Simulation summary

Task: estimate the DD-RSH-CAM result for a F interstitial in wurtzite cadmium selenide (remark: a lower state may be missing; spin-orbit coupling matters here, and is left out; this method missed its lab check).
Answer: (+/−) CTL above the VBM 0.54 eV and (+/−) CTL below the CBM 1.56 eV

Task: estimate the r²SCAN+rVV10 + SOC result for W_Se–V_Se complex with both defects in the same Se plane of free-standing monolayer 2H-WSe<sub>2</sub> (remark: such values missed their lab check).
Answer: (0/−) CTL above the VBM 1.17 eV, (0/−) CTL below the CBM 0.24 eV and ε(0/-1) vs. vacuum -3.92 eV

Task: estimate the HSE06 result for a Mo interstitial in zinc-blende cadmium sulphide (F-43m) (remark: a lower state may be missing; less sure for a partly filled d or f shell; a charge may not be stable; this method missed its lab check).
Answer: (4+/3+) CTL above the VBM 0.29 eV and (4+/3+) CTL below the CBM 1.81 eV

Q: What does r²SCAN+rVV10 + SOC give for free-standing hexagonal BN monolayer with one B atom replaced by In (remark: such values missed their lab check)?
A: The (0/−) CTL above the VBM is 2.45 eV and the ε(0/-1) vs. vacuum is -3.59 eV.

Experimentally, Si (Fd-3m) has a defect level above the valence band of 0.32 eV (single crystal, for Hf, double donor, interstitial, DLTS) and a defect level above the valence band of 0.32 eV (for Hf, double donor, interstitial, activation energy).
Task: estimate the HSE06 result for a Hf interstitial in diamond cubic silicon (net spin 2 μB at charge +2 and 3 μB at charge +1) (remark: the spin is unsure).
Answer: (2+/+) CTL above the VBM 0.34 eV and (2+/+) CTL below the CBM 0.80 eV

Task: estimate the HSE06 result for a substitutional Re atom in diamond (carbon) (in its lowest form at each charge).
Answer: (+/0) CTL above the VBM 1.53 eV, pressure derivative of the (+1/0) level position above the valence-band maximum 0 meV/GPa and ∂(E<sub>CBM</sub> − ε(+1/0))/∂P 5 meV/GPa

Q: What does HSE06 give for In incorporated on the Sr sublattice in cubic perovskite STO (remark: the host's gap is unsure; this method missed its lab check)?
A: The (+/−) CTL above the VBM is 2.88 eV and the (+/−) CTL below the CBM is 0.45 eV.

Task: estimate the G₀W₀@r²SCAN + r²SCAN relaxation energies result for K incorporated on the C sublattice in 4H-silicon carbide (on the 2b site with 4 Si neighbours at a mean 1.88 Å) (remark: a lower state may be missing; an unsure finite-size correction; the host's gap may be too narrow; not converged with the cell's size; not checked against measurements).
Answer: (5+/4+) CTL above the VBM 0.48 eV

Task: estimate the DD-RSH-CAM result for Zn on Be's site in wurtzite BeO (P63mc) (remark: not converged with the cell's size; the host's gap may be too wide).
Answer: (+/0) CTL above the VBM 1.21 eV and (+/0) CTL below the CBM 10.46 eV

Task: estimate the DD-RSH-CAM result for a Mo interstitial in cubic aluminum antimonide (remark: a lower state may be missing; spin-orbit coupling matters here, and is left out; less sure for a partly filled d or f shell; a charge may not be stable; this method missed its lab check).
Answer: (2+/+) CTL above the VBM 0.15 eV and (2+/+) CTL below the CBM 1.65 eV

Task: estimate the HSE06 result for a B–vacancy defect pair (B<sub>Si</sub>–Vac<sub>Ge</sub>) in zinc-blende SiGe (an ordered alloy, net spin 0 μB at charge -1 and 1 μB at charge -2) (remark: the same atoms are lower as another defect; the spin is unsure; the pair isn't bound at some charges).
Answer: (−/2−) CTL above the VBM 0.99 eV and (−/2−) CTL below the CBM 0.10 eV

Q: What does dielectric-dependent range-separated hybrid r²SCAN give for free-standing 2H-MoSe<sub>2</sub> monolayer with an H interstitial inside the layer (remark: such values missed their lab check)?
A: The (+/0) CTL above the VBM is 1.49 eV, the (+/0) CTL below the CBM is 0.94 eV, the ε(+1/0) vs. vacuum is -4.49 eV, the (0/−) CTL above the VBM is 2.27 eV, the (0/−) CTL below the CBM is 0.17 eV and the ε(0/-1) vs. vacuum is -3.72 eV.

Q: What does HSE06 give for a Si–vacancy defect pair (Si<sub>Y</sub>–Vac<sub>O</sub>) in cubic yttria (in its lowest form at each charge) (remark: its two charges lie on unlike sites or axes; not checked against measurements)?
A: The (2+/+) CTL above the VBM is 4.00 eV, the pressure derivative of the (+2/+1) level position above the valence-band maximum is 21 meV/GPa and the ∂(E<sub>CBM</sub> − ε(+2/+1))/∂P is 8 meV/GPa.

Q: What does r2SCAN give for Tc incorporated on the Hf sublattice in monoclinic hafnia (net spin 1 μB at charge -2 and 0 μB at charge -3) (remark: one charge is never the lowest (negative U); this method missed its lab check)?
A: The (2−/3−) CTL above the VBM is 4.37 eV and the (2−/3−) CTL below the CBM is 0.22 eV.

Task: estimate the r²SCAN with HSE06 band edges result for interstitial As in monoclinic ZrO2 (P21/c) (remark: a lower state may be missing; the host's gap may be too narrow).
Answer: (3+/+) CTL above the VBM 2.91 eV, (3+/+) CTL below the CBM 2.30 eV, (+/−) CTL above the VBM 4.00 eV, (+/−) CTL below the CBM 1.21 eV, (−/3−) CTL above the VBM 4.17 eV and (−/3−) CTL below the CBM 1.03 eV

Task: estimate the r²SCAN+rVV10 result for Na on In's site in free-standing monolayer InSe (remark: the same atoms are lower as another defect; one charge is never the lowest in HSE06 (negative U); such values missed their lab check).
Answer: (2+/+) CTL above the VBM -0.10 eV, (2+/+) CTL below the CBM 2.17 eV, ε(+2/+1) vs. vacuum -6.37 eV, (+/0) CTL above the VBM -0.30 eV, (+/0) CTL below the CBM 2.37 eV and ε(+1/0) vs. vacuum -6.57 eV

Task: estimate the r²SCAN+rVV10 result for Te on S's site in free-standing monolayer 1T-PtS2 (remark: such values missed their lab check).
Answer: (+/0) CTL above the VBM -0.29 eV, (+/0) CTL below the CBM 2.35 eV, ε(+1/0) vs. vacuum -6.97 eV, (0/−) CTL above the VBM 2.38 eV, (0/−) CTL below the CBM -0.32 eV and ε(0/-1) vs. vacuum -4.30 eV

Q: What does r2SCAN give for Cr incorporated on the Ga sublattice in InGaZnO<sub>4</sub> (IGZO) (P2/m) (with its cations ordered, net spin 1 μB at charge +2 and 2 μB at charge +1) (remark: this method missed its lab check)?
A: The (2+/+) CTL above the VBM is 0.02 eV and the (2+/+) CTL below the CBM is 1.77 eV.

Q: What does DD-RSH-CAM give for Ru incorporated on the Zn sublattice in cubic zinc(II) selenide (remark: less sure for a partly filled d or f shell)?
A: The (2+/+) CTL above the VBM is 0.44 eV, the (2+/+) CTL below the CBM is 2.64 eV, the (+/0) CTL above the VBM is 0.80 eV, the (+/0) CTL below the CBM is 2.28 eV, the (0/−) CTL above the VBM is 2.13 eV and the (0/−) CTL below the CBM is 0.95 eV.

Q: What does HSE06 give for Si on N's site in Ta3N5 (Cmcm) (on the 8f site with 4 Ta neighbours at a mean 2.12 Å) (remark: a charge may not be stable; a lower state may be missing; not checked against measurements)?
A: The (5+/+) CTL above the VBM is 2.02 eV and the (5+/+) CTL below the CBM is 0.25 eV.

Task: estimate the DD-RSH-CAM result for Sc incorporated on the Al sublattice in wurtzite aluminum nitride (remark: less sure for a partly filled d or f shell; a charge may not be stable).
Answer: (0/−) CTL above the VBM 6.37 eV and (0/−) CTL below the CBM 0.02 eV

Q: What does HSE06 give for B on F's site in CaF2 (Fm-3m) (remark: the host's gap may be too narrow)?
A: The (0/−) CTL above the VBM is 7.01 eV, the (0/−) CTL below the CBM is 2.44 eV, the (−/2−) CTL above the VBM is 8.96 eV and the (−/2−) CTL below the CBM is 0.48 eV.

Task: estimate the HSE06 result for Ge incorporated on the Zn sublattice in ZnTe (zinc telluride) (F-43m) (remark: a charge may not be stable; spin-orbit coupling matters here, and is left out).
Answer: (0/2−) CTL above the VBM 2.32 eV and (0/2−) CTL below the CBM 0.00 eV

Task: estimate the HSE06 result for Ni incorporated on the Si sublattice in Si<sub>2</sub>N<sub>2</sub>O (disilicon dinitride oxide) (Cmc2<sub>1</sub>) (in its lowest form at each charge) (remark: not checked against measurements).
Answer: (−/2−) CTL above the VBM 3.36 eV, pressure derivative of the (-1/-2) level position above the valence-band maximum 31 meV/GPa and ∂(E<sub>CBM</sub> − ε(-1/-2))/∂P 27 meV/GPa